First-principles data

formula & space group & system & functional & remark & result \\
\hline
gas-phase dissociative electron attachment e⁻ + CF3COMe → CF3C(O)CH2 + H⁻ & - & parent molecule: 1,1,1-trifluoroacetone & CCSD(T)//ωB97X-D3(BJ) & not checked against measurements & thermodynamic threshold energy at 0 K 3.38 eV \\
gas-phase reaction Sn(CH2Ph)Cl3 → SnCl3 + CH2Ph & - & - & PBE0-D3(BJ) & - & d(Sn-C) to the leaving ligand in the reactant 2.147 Å; Σ(Wiberg-Mayer bond orders) to the leaving ligand 0.81; relaxed stretching force constant of the bond being broken 190 N/m; Σq_Bader over the atoms of the leaving ligand, reactant state -0.21 e; electronic dissociation energy to unrelaxed fragments 275 kJ mol⁻¹ \\
a single Mo adatom on one layer of pseudomorphic Ru on Rh(111) & - & - & transition-state theory on RPBE with PBEsol's prefactor & not checked against measurements; the added element's arrangement is assumed & rate constant k$_{hop}$(25 °C) per path, easiest direction 55000 s⁻¹; rate constant k$_{hop}$(100 °C) per path, easiest direction 1.9e+06 s⁻¹; rate constant k$_{hop}$(250 °C) per path, easiest direction 1.1e+08 s⁻¹; rate constant k$_{hop}$(400 °C) per path, easiest direction 1e+09 s⁻¹ \\
NbRuP & Pnma & r2SCAN structure, axes b < a < c & LAK & - & average carrier speed at the Fermi level 3.26 ×10⁵ m/s \\
amorphous In-Ga-Zn oxide (In:Ga:Zn = 1:3:2) & - & Ga atom (bonded to 4 O; 3.44 Å from the defect) at interstitial H (charge -1; as a hydroxyl; nearest metals Ga at 2.5 Å, Zn at 2.5 Å, Ga at 2.6 Å, In at 3.0 Å and Zn at 3.4 Å) & LAK on r²SCAN geometries & such values missed their lab check; a learned potential made the glass; metals trap two of the electrons, and in HSE06 such forms are almost never as stable as charge +1 & gallium-71 quadrupolar coupling C_Q -12.9 MHz \\
gas-phase reaction SiCl3OCH(CH2N(CH3)2)(CH3) → CH3N(CH3)CH2C(CH3)O + SiHCl3 & - & - & r²SCAN+rVV10//PBE0-D3(BJ) & the same calculation in ωB97M-V missed its lab check on main-group barriers & ΔH‡_298 (single step) 234.6 kJ mol⁻¹ \\
Hf(CH3)2Cp adsorbed on Si-terminated HfSi(210) (axes b < c < a) & - & - & RPBE//rev-vdW-DF2 & the same calculation in rev-vdW-DF2 missed its lab check & formation energy (reference species: Hf(s), CH$_4$(g), H$_2$(g)) 6.35 eV \\
Al$_{0.67}$Sc$_{0.33}$N in the sodium chloride structure with Ti occupying 4.17% of the cation positions and C occupying 4.17% of the anion positions & - & stress-free, one quasi-random Al30Sc16Ti2C2N46 cell & HSE06 on r²SCAN+rVV10 geometries & not checked against measurements & valence band edge relative to the wurtzite VBM, with levels aligned at the anions 0.73 eV; CBM offset from the wurtzite phase with alignment at the anions -1.13 eV \\
Si substituting for Rh at the coincidence interface of RhAl(110) with O-terminated α-quartz SiO2(0001) & - & one solute atom per 1.25 nm², matched at 10:6 surface cells, rotated by 0°, SiO2 strained by 0.9% and -1.1% & r²SCAN & not checked against measurements; an idealized interface, with no sites tried inside the SiO2; the partner has distorted; the conductor would break within itself first; the fracture surfaces are metastable; the bare oxygen-rich face may have a lower form & free surface segregation energy, bulk RhAl substitutional site → RhAl fracture surface (negative when surface-bound) -5.17 eV \\
Si0.5Ge0.5(100)-(2×1), with one H on each dimer atom & - & reaction Si-H* + Zr(NMe2)4 → Si-Zr(NMe2)3* + HNMe2 (ligand exchange on a hydrogen-ended surface), 1.22 nm² cell & transition-state theory on rev-vdW-DF2//r²SCAN+rVV10 & not checked against measurements; a lower path may exist; one random arrangement of the alloy & log10 k (s⁻¹) for barrier crossing from the adsorbed state, 100 °C 7.2; log10 k (s⁻¹) for barrier crossing from the adsorbed state, 200 °C 8.4; log10 k (s⁻¹) for barrier crossing from the adsorbed state, 300 °C 9.2; log10 k (s⁻¹) for barrier crossing from the adsorbed state, 400 °C 9.7 \\
V$_2$B$_3$ & Cmcm & r2SCAN structure, axes c < a < b & LAK & - & Sharvin conductance per unit area through the (001) plane 0.861 ×10¹⁵ S/m²; Sharvin conductance per unit area through the (100) plane 0.752 ×10¹⁵ S/m²; Sharvin conductance per unit area through the (010) plane 0.616 ×10¹⁵ S/m²; Sharvin conductance per unit area through the (110) plane 0.749 ×10¹⁵ S/m²; Sharvin conductance per unit area through the (101) plane 0.770 ×10¹⁵ S/m²; Sharvin conductance per unit area through the (011) plane 0.857 ×10¹⁵ S/m² \\
non-crystalline In–Ga–Zn oxide with [In]:[Ga]:[Zn] = 2:1:2 & - & In atom (with a share of the trapped electrons; neighbours O at 2.09, 2.15, 2.26 and 2.35 Å; nearest metal In at 2.81 Å; 2.55 Å from the defect) at interstitial H (charge -1; as a hydroxyl; nearest metals Zn at 2.3 Å, Zn at 2.4 Å, In at 2.5 Å, In at 2.7 Å and In at 3.3 Å) & r²SCAN & such values missed their lab check, which had only other elements; a learned potential made the glass; metals trap two of the electrons, and in HSE06 such forms are almost never as stable as charge +1; includes a lasting rearrangement of the glass; the sign means little, as η is near 1 & ¹¹⁵In C_Q 216 MHz; η$_Q$ 0.91 \\
amorphous TiO$_2$ with 4.1×10¹⁴ OH/cm² & - & reaction O-H* + Ru(tmm)(CO)3 → O-Ru(CO)3(tmm·H)* (Ru(tmm)(CO)3 = tricarbonyl(trimethylenemethane)ruthenium) at a full inhibitor layer of pyridine (bound by pyridine + H* → C5H6N*; 1.4 per nm²), 1.46 nm² cell & rev-vdW-DF2//r²SCAN+rVV10 & not checked against measurements; one patch of a glass that a learned potential made; the reference layer relaxed to a lower form & energy change of reaction from isolated reactants to adsorbed products -0.31 eV \\
the gas-phase dissociative electron attachment e⁻ + CF2=C=CF2 → C3F3 + F⁻ & - & parent molecule: tetrafluoroallene & CCSD(T)//ωB97X-D3(BJ) & not checked against measurements & thermodynamic threshold energy at 0 K 1.71 eV \\
NH$_3$* → NH$_2$* + H* on Ru(0001) already carrying 7.9 × 10¹⁴ O adatoms/cm² & - & 1.02 nm² cell & optB88-vdW//rev-vdW-DF2 & not checked against measurements & reaction energy at infinite separation of the adsorbed species 0.87 eV \\
Al(C$_2$H$_5$)$_3$I* → Al(C$_2$H$_5$)$_3$* + I* on Al/Sc-terminated Al$_3$Sc(111) & - & - & r²SCAN+rVV10//rev-vdW-DF2 & the same calculation in rev-vdW-DF2 missed its lab check & transition-state energy relative to the adsorbed reactant 0.08 eV \\